First-principles data

At the r2SCAN level, RuNi<sub>3</sub>Ge<sub>4</sub> in Pm, #6 (+1.2% uniaxial strain along [001]) shows a density of states N(E) averaged over approximately E<sub>F</sub> ± 0.2 eV of 0.250 states/eV per atom.